DFT results

A surface O atom (bonded to 2 Si, and to Ti of the adsorbate; 0.8 Å below the adsorbate-free surface's top heavy atom) beside intact adsorbed Ti(OMe)4 on non-crystalline SiO2 carrying 4.1 OH per nm² of surface (adsorbed at a surface density of 0.69 × 10¹⁴ per cm²) was studied in r2SCAN on r2SCAN+rVV10 geometries (remark: one small patch, and a learned potential made the glass; the surface is metastable, as it has a lower form), where its initial-state Bader charge of O (no core hole) equals -1.54 e and its net Bader charge of the core-ionized oxygen atom, core-hole charge included equals -0.90 e.

Carbon on the oxygen site (CO) in α-Al2O3 (space group R-3c, No. 167) (defect charge of +2) was studied in r2SCAN, where its net Bader charge of one oxygen atom located 1.9 Å from the centre of the defect equals -1.40 e, its net Bader charge of one aluminum atom located 1.9 Å from the centre of the defect equals 2.48 e, its Al Bader charge averaged over 2 atoms located 2.0 Å from the center of the defect equals 2.49 e, its net Bader charge of one oxygen atom located 2.0 Å from the centre of the defect equals -1.40 e, its O Bader charge averaged over 2 atoms located 2.6 Å from the center of the defect equals -1.67 e and its net Bader charge of one aluminum atom located 2.6 Å from the centre of the defect equals 2.49 e.

Ga on Zn's site next to Zn on Ga's site in InGaZnO4 (space group P2/m) (Ga and Zn ordered in rows, charge 0) was studied in r2SCAN, where its net Bader charge of one oxygen atom located 1.3 Å from the centre of the defect equals -1.30 e, its net Bader charge of one oxygen atom located 1.5 Å from the centre of the defect equals -1.31 e, its net Bader charge of one zinc atom located 1.6 Å from the centre of the defect equals 1.32 e, its net Bader charge of one gallium atom located 1.6 Å from the centre of the defect equals 1.94 e, its net Bader charge of one oxygen atom located 2.6 Å from the centre of the defect equals -1.29 e and its O Bader charge averaged over 2 atoms located 2.7 Å from the center of the defect equals -1.31 e.

Within r2SCAN, interstitial C in monoclinic HfO2 (space group P21/c) (charge +4, atom: O with 1 C at 1.39 Å and 3 Hf at 2.22 to 2.81 Å, 1.4 Å from the defect) is found to have a ground-state partial charge on oxygen from Bader analysis of -1.27 e and a change in O Bader charge relative to the perfect crystal of 0.02 e.

Within r2SCAN, Mo on Ga's site in beta-Ga2O3 (space group C2/m) (charge +3, on the Ga site with 4 O at 1.84 to 1.87 Å, atom: O with 1 Mo at 1.75 Å and 2 Ga at 2.20 to 2.21 Å, 1.8 Å from the defect) is found to have a ground-state partial charge on oxygen from Bader analysis of -1.01 e and a change in O Bader charge relative to the perfect crystal of 0.29 e.

Within r2SCAN, the complex formed by the indium vacancy and fluorine on the oxygen site (VIn–FO) in bixbyite In2O3 (space group Ia-3, No. 206) (charge -2, on the In site with 6 O at 2.18 Å, atom: O with 3 In at 2.04 to 2.13 Å, 2.4 Å from the defect) is found to have a ground-state partial charge on oxygen from Bader analysis of -1.25 e and a change in O Bader charge relative to the perfect crystal of 0.04 e.

An O atom (in HO4Ru; bonded to Ru, and to 3 Ru of the surface) of reacted RuO4 (turned into HO4Ru (with H from the slab, on Ru)) on Ru(0001) surface with a monolayer of hydrogen adsorbed at fcc hollow sites (adsorbed at a surface density of 0.99 × 10¹⁴ per cm²) was studied in r2SCAN on r2SCAN+rVV10 geometries (remark: other products may be lower), where its initial-state Bader charge of O (no core hole) equals -0.91 e, its net Bader charge of the core-ionized oxygen atom, core-hole charge included equals -0.66 e and its adsorbate Bader electron gain in the core-hole state (overstates charge transfer) equals 0.79.

An O atom (in CHO2; bonded to C) of reacted HCOOH (split into CHO2 (on Si) and H (on Si)) on clean Si(100)-p(2×2) surface with asymmetric dimers (adsorbed at a surface density of 0.85 × 10¹⁴ per cm²) was studied in r2SCAN on r2SCAN+rVV10 geometries (remark: other products may be lower), where its initial-state Bader charge of O (no core hole) equals -1.20 e.

An O atom (bonded to O, and to Si of the surface) of intact adsorbed O2 on clean (0001) surface of β-Si3N4 (adsorbed at a surface density of 0.67 × 10¹⁴ per cm²) was studied in r2SCAN on r2SCAN+rVV10 geometries (remark: the surface is metastable, as it has a lower form; at best metastable, as a reacted form is lower; less sure, as electrons probably drifted into a level that the hole pulls down), where its net Bader charge of the core-ionized oxygen atom, core-hole charge included equals -0.51 e and its adsorbate Bader electron gain in the core-hole state (overstates charge transfer) equals 0.59.

An O atom (in C3H5O2; bonded to C, and to Ta of the surface; one of 2 alike) of reacted EtCOOH (split into C3H5O2 (on Ta) and H (on Ta)) on bare cubic TaN(100), distorted (coverage 0.65 per nm²) was studied in r2SCAN on r2SCAN+rVV10 geometries (remark: the thin slab distorts; the surface is metastable, as it has a lower form; other products may be lower), where its initial-state Bader charge of O (no core hole) equals -1.24 e, its net Bader charge of the core-ionized oxygen atom, core-hole charge included equals -0.75 e, its adsorbate Bader electron gain in the core-hole state (overstates charge transfer) equals 0.59 and its initial-state ΔBE(O 1s) range across like atoms (max − min) equals 0.07 eV.

Within r2SCAN, Al on Ge's site next to a vacancy of O in rutile GeO2 (space group P42/mnm) (charge -1, atom: O with 1 Al at 1.86 Å and 2 Ge at 1.87 to 1.89 Å, 1.9 Å from the defect) (remark: the vacancy's electrons may be shared out unevenly) is found to have a ground-state partial charge on oxygen from Bader analysis of -1.40 e and a change in O Bader charge relative to the perfect crystal of -0.11 e.

Zirconium on the titanium site (ZrTi) in tetragonal TiSrO3 (space group I4/mcm, No. 140) (charge 0, atom: O with 1 Ti at 1.93 Å, 1 Zr at 2.04 Å and 4 Sr at 2.64 to 2.97 Å, 2.0 Å from the defect) was studied in r2SCAN, where its ground-state partial charge on oxygen from Bader analysis equals -1.34 e and its change in O Bader charge relative to the perfect crystal equals -0.03 e.

Within r2SCAN, Al on Zr's site next to Si on Hf's site in HfZrO4 (space group Pc) (polar orthorhombic phase, Hf and Zr in alternate (001) planes, charge -1) is found to have an O Bader charge averaged over 2 atoms located 3.9 Å from the center of the defect of -1.40 e, a net Bader charge of one zirconium atom located 4.2 Å from the centre of the defect of 2.66 e and a net Bader charge of one hafnium atom located 5.3 Å from the centre of the defect of 2.65 e.

An O atom (bonded to H and C, and to Si of the surface) of intact adsorbed MeOH on bare Si0.5Ge0.5(100), with buckled dimers (p(2×2)) (coverage 0.82 per nm²) was studied in r2SCAN on r2SCAN+rVV10 geometries (remark: one random arrangement of the alloy; less sure, as electrons probably drifted into a level that the hole pulls down), where its net Bader charge of the core-ionized oxygen atom, core-hole charge included equals -0.87 e and its adsorbate Bader electron gain in the core-hole state (overstates charge transfer) equals 0.32.

The complex formed by silicon on the zinc site and copper on the zinc site (SiZn–CuZn) in zincite (ZnO) (defect charge of +1) was studied in r2SCAN, where its net Bader charge of one oxygen atom located 3.4 Å from the center of the defect, for the lower-valued of 2 kinds of site there equals -1.49 e, its q_Bader(O) for one atom 3.4 Å from the defect center (higher of 2 distinct values at this distance) equals -1.23 e, its net Bader charge of one zinc atom located 3.5 Å from the centre of the defect equals 1.28 e, its net Bader charge of one zinc atom located 3.6 Å from the centre of the defect equals 1.28 e, its net Bader charge of one zinc atom located 3.9 Å from the centre of the defect equals 1.27 e and its net Bader charge of one zinc atom located 4.0 Å from the centre of the defect equals 1.26 e.

Within r2SCAN, magnesium on the zirconium site (MgZr) in m-ZrO2 (charge 0, atom: O with 1 O at 1.49 Å, 1 Mg at 2.06 Å and 1 Zr at 2.22 Å, 2.1 Å from the defect) is found to have a ground-state partial charge on oxygen from Bader analysis of -0.75 e and a change in O Bader charge relative to the perfect crystal of 0.55 e.